Calculated properties

According to HSE06-D3(BJ)//r²SCAN+rVV10 with a CCSD(T) cluster correction, the reaction Ge-O-H* + TiCl4 → Ge-O-TiCl3* + HCl (next cycle's ligand exchange; following O-H* + GeCl4 → O-GeCl3* + HCl and then O-GeCl3* + H2O → O-GeCl2(OH)* + HCl and then O-GeCl2(OH)* + H2O → O-GeCl(OH)2* + HCl and then O-GeCl(OH)2* + H2O → O-Ge(OH)3* + HCl; the grafted Ge is bonded to one O of the surface) on (101) face of α-cristobalite (SiO2) bearing 4.9 single silanols (≡Si–OH) per square nanometre (slab area 1.63 nm² per cell) (remark: r2SCAN+rVV10 missed its lab check on barriers) has an Ea (from the adsorbed state) of 0.87 eV, a ΔE‡ relative to separated reactants of 0.01 eV, an E(TS) − E(adsorbed products) of 0.94 eV and a maximum rise in energy from any state to a later one on the full reaction and desorption profile of 0.87 eV.

At the rev-vdW-DF2//r²SCAN+rVV10 level, the reaction WF5* → WF4* + F* (further dissociation; following WF6 → WF5* + F*; the grafted W is bonded to two O of the surface) on bare m-ZrO2(-111) (periodic surface cell, 1.33 nm²) (remark: not checked against measurements) shows a reaction barrier of 0.42 eV and a reverse activation energy of 0.51 eV.

According to RPBE//r²SCAN+rVV10, the etch step (*N)(*O)2Si(NH2) + HF(g) + NH3(g) → (*N)(*O)SiF(NH2) + *OH + NH3(g) (HF breaking the Si-O back bond, with NH3 as the proton's relay) on a-Si2N2O with coverages of 1.7 nm⁻² for NH2, 3.4 nm⁻² for OH and 3.4 nm⁻² for NH (Si site, starting coordination 2 O (1.63, 1.64 Å) + 2 N (1.71, 1.72 Å), rupture of the 1.63 Å bond, lateral cell area 1.18 nm²) (remark: r2SCAN+rVV10 missed its lab check on barriers; a higher saddle may lie on the way; a proton is already shared or passed in the adsorbed state; its edge-sharing tetrahedra may be unusually reactive; one patch of a glass that a learned potential made; one site of one small amorphous model; other bonds change too; the saddle covers only a later part of the step; the surface is metastable, as it has a lower form) has an energy barrier from the adsorbed reactants to the transition state of 1.29 eV.

According to HSE06-D3(BJ)//r²SCAN+rVV10 with a ωB97M-V cluster correction, the reaction SnH3* + H* → SnH2* + H2(g) (elimination from an adsorbed fragment; the group's H leaves with the other site's H) at two bonded surface atoms (Ge-SnH3 and Ge-H) on otherwise passivated Si(110):H surface (slab area 1.25 nm² per cell) (remark: not checked against measurements) has an energy barrier of 1.87 eV.

According to RPBE//r²SCAN+rVV10, the reaction O-H* + O-Zr(C5H5)(NMe2)2* → (O)2Zr(C5H5)(NMe2)* + HNMe2 (later ligand exchange; following O-H* + ZrCp(NMe2)3 → O-Zr(C5H5)(NMe2)2* + HNMe2; the grafted Zr is bonded to one O and one OH of the surface) on hydroxylated h-La2O3(0001) with 10.0 OH/nm² (periodic surface cell, 1.20 nm²) (remark: r2SCAN+rVV10 missed its lab check on barriers; may be largely strain; other bonds change too) has a forward activation energy, maximum minimum-to-transition-state rise of 0.46 eV and a reverse activation barrier measured from the adsorbed final state of 0.48 eV.

At the HSE06-D3(BJ)//r²SCAN+rVV10 level, the reaction H2S(g) → SH* + H* (dissociative adsorption) at the two atoms of one dimer (bare As and bare As) on c(4×4)β reconstruction of clean AlAs(001) (middle dimer of its block, 1.28 nm² cell) (remark: r2SCAN+rVV10 missed its lab check on barriers) shows an Ea (from the adsorbed state) of 1.41 eV, a ΔE‡ relative to separated reactants of 1.13 eV, a reverse activation energy of 0.34 eV and a largest energy rise from any state to any later state along the reaction coordinate of 1.41 eV.

At the RPBE//r²SCAN+rVV10 level, the reaction Te (adatom) + Sb (top layer) → Te (top layer) + Sb (adatom) (an adatom's exchange into the top layer) on unpassivated clean GaSb(110) surface (periodic surface cell, 1.58 nm²) (remark: not checked against measurements) shows a reaction barrier of 0.71 eV and a reverse activation energy of 1.09 eV.

At the HSE06-D3(BJ)//r²SCAN+rVV10 level, the reaction Zn(CH3)2(g) → ZnCH3* + CH3* (dissociative adsorption; ZnCH3 goes to the P atom and CH3 to the In atom) at two top atoms that face each other across a trough (bare In and bare P) on unpassivated clean InP(110) surface (periodic surface cell, 1.47 nm²) (remark: r2SCAN+rVV10 missed its lab check on barriers) shows an activation barrier from the adsorbed state of 0.20 eV, an apparent activation energy (TS relative to the separated reactants) of -0.85 eV, a reverse activation energy of 0.15 eV and an overall barrier height, largest energy difference between any state and a later, higher one of 0.20 eV.

At the r²SCAN+rVV10 level, the reaction O-H* + AlMe2(OiPr) → O-AlMe(OiPr)* + CH4 (first ligand exchange) on chlorinated α-Al2O3(0001), with 5.1 terminal Cl and 5.1 bridging OH per nm² (1.37 nm² cell) (remark: this method missed its lab check on barriers) shows an activation barrier from the adsorbed state of 1.21 eV, an apparent activation energy (TS relative to the separated reactants) of -0.18 eV, a reverse activation barrier measured from the adsorbed final state of 2.26 eV and a maximum uphill energy along the full pathway through desorption, from any state to any later one of 1.21 eV.

According to PBE0-D3(BJ) on r²SCAN+rVV10 geometries, the reaction Sn-O + NH3 → Sn-NH2 + H-O of one molecule with one Sn-O bond in SnO2 (amorphous) (single 2.05 Å bond picked for low TS energy, attacked Sn 5-fold coordinated by O, leaving O 3-fold coordinated by Sn with its other bonds at 106° and 126° to this one) (remark: barely checked against measurements; a learned potential made the glass; other bonds change too; probably about 0.2 eV too low, to judge by coupled cluster on molecules; the search is unsure in glasses with a metal; includes the molecule's move from another atom, where it may react more easily; the attacked bond doesn't fully break) has a transition-state energy above the molecule's lowest state beside the bond of 0.51 eV.

At the RPBE//r²SCAN+rVV10 level, the etch step (*Si)2(*SiF)SiF → the surface without it + SiF2(g) (SiF2 leaving, with its neighbour's F; doped with P; P in place of a subsurface Si, two bonds from the site) on Si(100)-2×1 with the dangling bond of every dimer atom saturated by one F (supercell cross-section 1.18 nm²) (remark: r2SCAN+rVV10 missed its lab check on barriers; a state is metallic, and so sensitive to the k-mesh; for the first to leave a perfect terrace; for very heavy doping, and the dopant's effect is uncertain by about 0.1 eV; the saddle may be that of another motion) shows an activation barrier of 3.31 eV, a reverse barrier from an intermediate of 0.85 eV and a largest forward energy span between any two states of the reaction profile, including desorption of 3.31 eV.

At the HSE06-D3(BJ)//r²SCAN+rVV10 with a CCSD(T) cluster correction level, the etch step (*N)2(*NH)SiF + H2O(g) → (*N)(*NH)SiF(OH) + *NH (H2O breaking the Si-N back bond (to *N)) on β-Si3N4(0001) surface with 6.0 F atoms and 6.0 NH groups per nm² (supercell cross-section 1.50 nm²) (remark: r2SCAN+rVV10 missed its lab check on barriers) shows an energy barrier from the adsorbed reactants to the transition state of 1.92 eV, an E(TS) − E(separated reactants) of 1.56 eV and a reverse activation energy of 0.77 eV.

According to HSE06-D3(BJ)//r²SCAN+rVV10 with a ωB97M-V cluster correction, the etch step (*Ge)SiCl3 + HF(g) + H2O(g) → *GeH + H2O(g) + SiCl3F(g) (HF breaking the last Si-Ge back bond, with H2O as the proton's relay) on hydrogen-terminated germanium (111) with one Ge-H bond per top-layer atom (supercell cross-section 1.25 nm²) (remark: r2SCAN+rVV10 missed its lab check on barriers) has an energy barrier from the adsorbed reactants to the transition state of 1.80 eV, an E(TS) − E(separated reactants) of 1.09 eV and an E(TS) − E(adsorbed products) of 2.27 eV.

According to rev-vdW-DF2//r²SCAN+rVV10, the ligand transfer F* + Hacac → acac* + HF, which hands acac to a top Sr atom (originally bonded to 7 F) on (111) SrF2 surface (1.29 nm^2 surface supercell) (remark: r2SCAN+rVV10 missed its lab check on barriers; a lower path may exist; the saddle may be that of another motion) has an intrinsic activation energy (relative to the adsorbed reactant) of 0.97 eV, an energy of the transition state relative to the isolated reactants of 0.25 eV, a reverse reaction barrier with the products still adsorbed of 0.14 eV and an effective activation energy Ea,eff (largest uphill climb from any state to a later one, desorption included) of 1.25 eV.

At the HSE06-D3(BJ)//r²SCAN+rVV10 level, the reaction H2 → H* + H* (dissociative adsorption) on bare m-HfO2(-111) (slab area 1.31 nm² per cell) (remark: r2SCAN+rVV10 missed its lab check on barriers) shows an Ea (from the adsorbed state) of 0.72 eV, a ΔE‡ relative to separated reactants of 0.51 eV, a reverse activation energy of 0.43 eV and a largest energy rise from any state to any later state along the reaction coordinate of 0.72 eV.

At the RPBE//r²SCAN+rVV10 level, the reaction InMe3 → InMe2* + Me* (dissociative adsorption) on bare Ta(110) (1.23 nm² cell) (remark: r2SCAN+rVV10 missed its lab check on barriers) shows an activation barrier from the adsorbed state of 0.01 eV, an apparent activation energy (TS relative to the separated reactants) of -0.91 eV and a reverse activation energy of 0.90 eV.